First-principles data

Si<sub>3</sub>N<sub>4</sub>/Al<sub>0.25</sub>Ga<sub>0.75</sub>N (polar faces), N atom (bonded to 1 Si at 1.84 Å, 1 Al at 1.91 Å and 2 Ga at 1.98 to 2.06 Å; 5.1 Å from the defect's centre; 0.7 Å into the Al0.25Ga0.75N from the interface at the N face (000-1) of Al0.25Ga0.75N) at an N vacancy (charge +2; spin moment 1 μB; 1.8 Å into the amorphous Si3N4 from the interface at the N face (000-1) of Al0.25Ga0.75N) in a stack
functional: PBEsol ΔSCF on HSE06 geometries
remark: atoms' shifts narrowly missed their lab check; one small model of the interface; the mean of any spin-split line; not converged with the cell's size
ΔBE (N 1s, same atom, with defect minus without): 2.24 eV

bare Si(100), with buckled dimers (p(2×2)), Cl atom (bonded to Ta; Cl-Ta 2.25 Å; one of 2 alike) of intact adsorbed TaCl5, coverage 0.85 per nm²
functional: r2SCAN ΔSCF on r2SCAN+rVV10 geometries
remark: its lab check passed, but had no case like this; partly dissociated, with a bond stretched by over 18%; at best metastable, as a reacted form is lower; less sure, as electrons probably drifted into a level that the hole pulls down
Cl 2p3/2 BE (vs. E<sub>vac</sub> of the adsorbate-free surface, one-point calibration to experiment): 204.67 eV

W on the Ti sublattice at the (113) twin in C54 TiSi<sub>2</sub>, 1.4 solutes/nm², a < b < c setting
functional: LAK + Landauer transport
remark: the same calculation in r2SCAN missed its lab check on pure metals' clean boundaries; the solute hardly binds there; the solute's site lies off the boundary plane; may not be converged
impurity-induced excess boundary resistance (resistance × area): 0.24 fΩ m²
ASR (area-specific resistance): 1.90 fΩ m²
electron reflection coefficient R (mean): 53.5 %
Landauer G/A: 0.2810 ×10¹⁵ S/m²

monoclinic ZrO<sub>2</sub>, carbon diffusing interstitially, path: the lowest for long-range travel within one plane, charge -2
functional: DFT-r2SCAN
remark: not checked against measurements
diffusion barrier: 1.96 eV
∂E<sub>m</sub>/∂ε<sub>biax</sub> in the (001) plane, tensile strain positive: -134 meV/%
dE_m/dε (uniaxial stress ∥ [100], tensile ε > 0): -49 meV/%

dissociative electron ionisation of isolated GaCl<sub>2</sub>(OCH<sub>2</sub>CF<sub>3</sub>) (products: GaCl<sub>2</sub>, rearranged OCH<sub>2</sub>CF<sub>3</sub>⁺, 2 e⁻)
functional: ωB97M-V//ωB97X-D3(BJ)
remark: not checked against measurements
thermochemical reaction threshold ΔE(0 K): 11.54 eV

amorphous In-Ga-Zn-O (In:Ga:Zn = 3:1:1), In atom (bonded to 6 O; 3.39 Å from the defect) at an O vacancy (charge 0; the missing O was bonded to 1 In and 2 Ga; nearest metals Ga at 1.6 Å, In at 1.7 Å, Ga at 2.4 Å, Zn at 2.6 Å and In at 3.4 Å)
functional: DFT-r2SCAN
remark: not checked against measurements; a learned potential made the glass; with the core hole its sign may differ
initial-state In 1s core-level binding energy shift relative to the In average in the defect-free film: 0.11 eV
initial-state In 1s core-level binding energy shift relative to the same atom in the defect-free structure: 0.08 eV

BH3 adsorbed on Mo(321)
functional: rev-vdW-DF2
remark: this method missed its lab check
binding energy to the surface (negative if bound): -2.88 eV

an N dangling bond (backed by two Si) near the interface of Si2N2O on Si(001), 0.4 Å into the amorphous Si2N2O from interface 1
functional: TASK
remark: one site in one model; shallow levels aren't counted; the defect moves or rebonds away from this site
energetically favored charge state with E<sub>F</sub> at the VBM of silicon: 1 e
q(E<sub>F</sub> = E<sub>C</sub>), Si: 0.00 e